Calculated properties

Formula  Symmetry  System  Functional  Remark  Result
monoclinic InGaZnO₄ (IGZO)  P2/m  vacancy-nitrogen pair (VZn–NO), ordered cations, on the O site with 3 In + 1 Zn neighbours (mean 2.12 Å), after electron capture on the O site with 2 Ga + 2 Zn neighbours (mean 1.99 Å), spin 0 μB at +3 and 1 μB at +2  r2SCAN meta-GGA  it has rearranged away from the named sites; the same atoms are lower as another defect; from an extrapolated curve; such barriers missed their lab check, and real ones can be far lower  ΔE_b for electron capture, q = +3 (classical, from potential energy curves along the configuration coordinate) 0.01 eV; Marcus barrier height for electron trapping at the defect with charge +3 0.00 eV; non-radiative hole-capture barrier by Marcus theory, starting from charge state +2 0.07 eV
CH2C adsorbed on Al-terminated NiAl(100)  -  -  r2SCAN+rVV10//rev-vdW-DF2  the same calculation in rev-vdW-DF2 missed its lab check  formation energy referenced to gas-phase CH₄ and H₂ 2.12 eV
gaseous AlFCl  -  name: chlorofluoroaluminium  binary-encounter-Bethe (BEB) theory on G0W0 levels//ωB97X-D3(BJ)  not checked against measurements  electron-impact total ionization cross section (TICS) at 10 eV 0.0625 Å²; electron-impact total ionization cross section (TICS) at 12 eV 0.278 Å²; electron-impact total ionization cross section (TICS) at 15 eV 1.05 Å²; electron-impact total ionization cross section (TICS) at 20 eV 2.76 Å²; electron-impact total ionization cross section (TICS) at 30 eV 5.05 Å²; electron-impact total ionization cross section (TICS) at 50 eV 6.85 Å²
amorphous In-Zn-O with In:Zn = 2:1  -  In atom (bonded to 5 O at 2.05 to 2.22 Å), quenched structure 8, no defects  r2SCAN with semicore states  such values missed their lab check, which had only other elements; a learned potential made the glass  ¹¹⁵In quadrupolar coupling constant C_Q 270 MHz
In-Ga-Zn oxide (amorphous, 2:3:1 metal atomic ratio)  -  In atom (bonded to 6 O; 3.80 Å from the defect) at an O vacancy holding one H (charge +1; as H on metal; the missing O was bonded to 2 In and 2 Ga; nearest metals Ga at 1.9 Å, In at 2.3 Å, Ga at 2.5 Å, In at 2.8 Å and Ga at 3.6 Å)  r2SCAN meta-GGA  such values missed their lab check, which had only other elements; a learned potential made the glass  ¹¹⁵In quadrupolar coupling constant C_Q 203 MHz; electric field gradient asymmetry parameter 0.33
Pd in place of one Ir atom 0.7 Å below the stepped Ir(211) surface  -  -  RPBE on rescaled rev-vdW-DF2 geometries  the same calculation in rev-vdW-DF2 missed its lab check on pure metals  energy to replace one iridium atom with palladium using the elemental solids as reservoirs 0.00 eV; ΔE_seg (this site minus the equivalent site at 4.6 Å depth) -0.47 eV
Si (silicon)  -  nitrogen-bismuth pair (Nᵢ–Bi_Si), μ_tot(q = +1) = 1 μB, μ_tot(q = 0) = 0 μB  HISS  such values missed their lab check  lattice relaxation energy in charge state +1, starting from the relaxed structure of charge state 0 0.38 eV; Huang-Rhys parameter for charge state +1, from the relaxed geometry of charge state 0 39; effective vibrational energy ħΩ of the charge +1 state along the +1/0 configuration coordinate 10 meV; lattice relaxation energy in charge state 0, starting from the relaxed structure of charge state +1 0.55 eV; Huang-Rhys parameter for charge state 0, from the relaxed geometry of charge state +1 25; effective vibrational energy ħΩ of the charge 0 state along the +1/0 configuration coordinate 22 meV
zinc-blende ZnS  F-43m  Ru migration by the interstitial mechanism, path: the lowest for long-range travel, charge 0  HSE06 hybrid DFT  not checked against measurements  lowest principal component of the activation elastic dipole tensor, transition state minus the orientation average of the ground state (positive if the crystal expands) 0.1 eV; intermediate principal value of the saddle-point elastic dipole tensor relative to the orientation-averaged ground state (positive = expansive) 4.9 eV; largest principal value of the saddle-point elastic dipole tensor relative to the orientationally averaged ground-state dipole tensor (positive for lattice expansion) 7.6 eV
reaction Ru(chd)(CO)3* → Ru(CO)3* + chd* on Ru(10-15) precovered with 5.9 CO per nm²  -  1.69 nm² cell, chd: 1,3-cyclohexadiene  rev-vdW-DF2  this method missed its lab check on clean surfaces' barriers; the barrier may be far too high, as the path may not begin at the reactant's lowest pose; DFT didn't follow the whole path  E_a from the adsorbed reactant 1.26 eV
aqueous-phase deprotonation step [Au(CH₂N₅)(H₂O)] → [Au(CH₂N₅)(OH)]⁻ + H⁺  -  ligand, in any protonation state: 5-aminotetrazolate  PBE0-D3(BJ)/SMD//B3LYP-D4 with no outer waters and a literature proton hydration energy  the same calculation in ωB97M-V/SMD missed its lab check; the method's mean absolute error on like measurements is 4.1 log units  acid ionization constant (pK_a) at 25 °C 5.7
diffusion of the pair of substitutional Ta and a vacancy on Si sites along the Σ11 (113)[1-10] symmetric tilt grain boundary in fluorite NiSi2  -  -  r2SCAN meta-GGA  not checked against measurements  migration barrier along [11̄0] 2.56 eV; migration barrier along [332̄] 3.54 eV; excess migration barrier over bulk for the easiest direction 0.90 eV; migration barrier in the easiest direction minus the bulk's, plus the segregation energy -0.75 eV
reaction [Ga(H₂O)₆]³⁺ + C₅H₇NO₄²⁻ ⇌ [Ga(C₅H₇NO₄)(H₂O)₃]⁺ + 3 H₂O in aqueous solution  -  ligand, in any protonation state: L-glutamate  r2SCAN-D4/SMD//B3LYP-D4 with no outer waters  the same calculation in ωB97M-V/SMD missed its lab check; the method's mean absolute error on like measurements is 10.1 log units  log stability constant (log₁₀ K) at 25 °C 31.4
reaction cyclo[C(CH)CCCHCH]* → CHCCHCHCC* on Al-terminated D023-ZrAl3(110)  -  -  harmonic transition-state theory on RPBE//rev-vdW-DF2  -  log10 k_f(200 °C) in s⁻¹ -2.8; log10 k_f(300 °C) in s⁻¹ 0.0; log10 k_f(400 °C) in s⁻¹ 2.0; log10 of the reverse rate constant in s⁻¹ at 300 °C 5.7
4H-silicon carbide  -  carbon-magnesium pair (Cᵢ–Mg_Si), k-type Si site, M = 1 μB (q = +1), M = 0 μB (q = 0), metastable structure at q = 0  DD-r2SCAN  it has rearranged away from the named sites  (1+/0) defect level above the top of the valence band 1.32 eV; (1+/0) defect level below the bottom of the conduction band 2.18 eV
amorphous In-Zn-O with In:Zn = 1:3  -  O atom (bonded to 1 In and 2 Zn at 1.97 to 2.10 Å), quenched structure 5, no defects  LAK on r2SCAN geometries  such values missed their lab check; a learned potential made the glass; the sign means little, as η is near 1  ¹⁷O quadrupolar coupling constant C_Q 1.95 MHz
V_O near the SiO₂/4H-SiC(11̄00) interface  -  z = 2.0 Å into a-SiO₂ (z = 0 at interface 1), bonding neighbors: 2 Si  r2SCAN meta-GGA  one site in one model; a nearby site is lower; a lower state of another sort isn't counted; the carrier is trapped on other atoms nearby; the same calculation in HSE06 missed its lab check  effective Hubbard correlation energy U of the defect at charge -1 1.11 eV
C-type yttria  -  substitutional iron impurity at the yttrium site (FeY), charge -2, spin 3/2, on the Y site with 6 O at a mean 2.28 Å, about C1 symmetry, nucleus: O with 4 Y at 2.22 to 2.29 Å, 3.72 Å from the atom with the most spin  DD-PBE0 on HSE06 geometries  the sign means little, as η is near 1  ¹⁷O quadrupolar coupling constant C_Q 0.88 MHz
gas-phase dissociative ionization e⁻ + Zr(NMe2)(OH) → Zr(OH) + NMe2⁺ (rearranged) + 2 e⁻  -  -  B2GP-PLYP-D3(BJ)//ωB97X-D3(BJ)  not checked against measurements; a ground state's spin is unsure; spin-contaminated  thermodynamic threshold (T = 0 K) 9.55 eV
amorphous Si₃N₄ terminated with 4.3 F and 4.3 NH per nm²  -  surface Si atom (bonded to 3 N, and to O of the adsorbate; 1.7 Å below the adsorbate-free surface's top heavy atom) beside reacted O3 (split into O (on N) and O2 (on Si)), adsorbate coverage of 0.86 per nm²  r2SCAN+rVV10  one small patch, and a learned potential made the glass; the surface is metastable, as it has a lower form; other products may be lower  shortest Si-N bond distance 1.72 Å; longest Si–N bond 1.78 Å; Si(surface)-O(adsorbate) bond distance 1.67 Å
gas-phase reaction Mo(N(CH3)2)4 + cyclo[NHSiH2NHSiH2] → Mo(cyclo[NSiH2NHSiH2])(N(CH3)2)3 + HN(CH3)2  -  second reactant: a molecular model of a silazane ring of two Si; surface modeled: silicon nitride  r2SCAN-D4//ωB97X-D3(BJ)  not checked against measurements; a structure keeps a stray imaginary mode  ΔH‡(298 K) relative to separated reactants on the singlet surface 41.7 kJ mol⁻¹
surface reaction of adsorbed Ti(CH₃)Cl₃ with adsorbed H, giving adsorbed TiCl₃ and CH₄, on Si-terminated C54-TiSi₂(111) carrying 17.6 pre-adsorbed H per nm²  -  surface cell area 1.36 nm²  harmonic transition-state theory on rev-vdW-DF2  this method missed its lab check on clean surfaces' barriers; the surface itself rearranges; the layer rearranges into a higher form than its reference, and a lower one may exist; it may split as it lands; the layer has a lower arrangement that the search missed; the barrier may be far too high, as the path may not begin at the reactant's lowest pose; the search may have missed a lower arrangement of the layer; may include a further rebuilding of the surface; may be too fast, as any rise to the separated fragments isn't counted  lg(k_f/s⁻¹) at 200 °C, site-normalised, unit coverages 0.1; lg(k_f/s⁻¹) at 300 °C, site-normalised, unit coverages 2.6; lg(k_f/s⁻¹) at 400 °C, site-normalised, unit coverages 4.3
amorphous In-Ga-O with In:Ga = 1:2  -  In atom (neighbours O at 2.04, 2.04, 2.07 and 2.17 Å; nearest metal Ga at 3.10 Å; 4.2 Å from the defect) at an O vacancy holding one H (charge 0; as H on metal; the missing O was bonded to 1 In and 2 Ga; nearest metals Ga at 1.8 Å, In at 2.2 Å, Ga at 2.3 Å, Ga at 3.3 Å and Ga at 3.7 Å)  HSE06 on r2SCAN geometries  not checked against measurements; a learned potential made the glass; this method's Ga and In couplings were 30 to 70% too small in two measured radicals; the isotropic part lacks core polarization; this form is never the stable one in HSE06  Fermi contact term for ¹¹⁵In 56.1 MHz; weakest principal hyperfine coupling to the indium-115 nucleus 54.9 MHz; second-strongest principal hyperfine coupling to the indium-115 nucleus 55.0 MHz; largest-magnitude principal value of the ¹¹⁵In hyperfine tensor 58.4 MHz
Mo3Al  Pm-3n  B trapped at a vacancy of Al, B next to 12 Mo  PBEsol on rescaled r2SCAN geometries  not checked against measurements  ZPE-uncorrected E_bind(B_i–vacancy) with attraction taken as positive 4.55 eV; vacancy trap binding energy for the boron interstitial (attraction positive, r2SCAN ZPVE included) 4.62 eV
adsorbate-free TiN(100)  -  ordered monolayer of the alcohol C10H5F17O (R-OH → RO* + ½ H2, R = 1H,1H,2H,2H-perfluorodecyl), 3.74 molecules/nm², 2 per cell  rev-vdW-DF2  this kind of calculation missed its lab check; such changes were mostly too negative  work function shift relative to the uncoated surface 1.91 eV
lone V ad-atom on Rh(110)  -  -  GGA-PBEsol  the adatom is metastable, as it's lower once it enters or rearranges the surface; functionals disagree on its spin  shortest distance to an Rh atom at the most stable adsorption site 2.33 Å; h_ad at the global-minimum site (zero at the clean surface's outermost atom) 1.05 Å; Bader charge at the most stable site 0.96 e; unsigned Hirshfeld spin moment of the adatom in its ground-state adsorption site 0.00 μ_B
the aqueous oxidation of the Si-H bond of Si(OH)3-H by H2O2 with F⁻  -  3 further explicit waters, etchant at 1 mol/L, its parts already together, multistep oxidation  ωB97M-V/SMD//B3LYP-D4  this method missed its lab check; probably too high, as this functional overestimates saddles with a long O-O bond  SCF energy of TS2 relative to the separated reactants, H-O bond making, Si-H and O-O bond rupture with H transfer 53.1 kJ mol⁻¹
amorphous Ga-Zn-O with Ga:Zn = 1:1  -  O atom (bonded to 1 Ga and 2 Zn; 3.64 Å from the defect) at an O vacancy (charge +2; the missing O was bonded to 3 Ga; nearest metals Ga at 1.8 Å, Ga at 2.2 Å, Ga at 2.5 Å, Zn at 2.9 Å and Zn at 3.8 Å)  LAK on r2SCAN geometries  such values missed their lab check; a learned potential made the glass; includes a lasting rearrangement of the glass  ¹⁷O quadrupolar coupling constant C_Q 5.25 MHz
HfZrO4  Pc  Sr on Hf's site next to W on Hf's site, polar orthorhombic phase, Hf and Zr in alternate (001) planes, charge -2, spin 1, about C1 symmetry, nucleus: Zr with 7 O at 2.04 to 2.25 Å, 3.43 Å from the atom with the most spin  PBEsol on HSE06 geometries  -  net spin within the atom's Voronoi cell 0.011 electrons
elementary step Ni(CH₂CHCH₂)₂(ads) → Ni(CH₂CHCH₂)(CH₂CCH₂)(ads) + H(ads) on N(CH₃)₂-precovered (2.9 nm⁻²) δ-Ni₂Si(100) with Ni termination, indexed in the b < a < c setting  -  surface cell area 1.05 nm²  rev-vdW-DF2  this method missed its lab check on clean surfaces' barriers; the layer rearranges into a higher form than its reference, and a lower one may exist; it binds differently on the clean surface  difference in gas-referenced transition-state energy between the covered and clean surfaces (covered − clean) 1.47 eV
amorphous In-Ga-Zn oxide (In:Ga:Zn = 5:1:3)  -  In atom (bonded to 5 O and 1 H; to 6 O without the defect; 1.96 Å from the defect) at an O vacancy holding one H (charge -1; as H on metal; the missing O was bonded to 1 In, 1 Ga and 1 Zn; nearest metals Zn at 1.5 Å, In at 2.1 Å, Ga at 2.5 Å, Zn at 3.3 Å and Zn at 3.4 Å)  LAK on r2SCAN geometries  such values missed their lab check, which had only other elements; a learned potential made the glass; it may ionize in a larger cell; metals trap two of the electrons, and in HSE06 such forms are almost never as stable as charge +1  ¹¹⁵In quadrupolar coupling constant C_Q -114 MHz
m-ZrO₂ (1̄11) slab in vacuum (P21/c, 6 cation layers)  -  Gd-doped in the first subsurface cation layer, 2 Gd on Zr sites and 1 oxygen vacancy per 44 Å², unpassivated  one-shot HSE06 on r2SCAN+rVV10 orbitals and geometries  the same calculation in r2SCAN+rVV10 missed its lab check; includes a move of the O vacancy to the surface  E_seg relative to the slab center (negative favors segregation) -0.512 eV per Gd
BN  F-43m  vacancy of N next to interstitial H, charge +1, spin 1/2, about C3v symmetry, nucleus: B with 3 N at 1.49 to 1.51 Å, 1.98 Å from the atom with the most spin, mean of 3 alike  HSE06 hybrid DFT  in a test radical the isotropic part was over 25% off the all-electron value  isotropic hyperfine parameter a for ¹¹B 43.9 MHz; ¹¹B anisotropic hyperfine constant b (A∥ = a + 2b) 12.1 MHz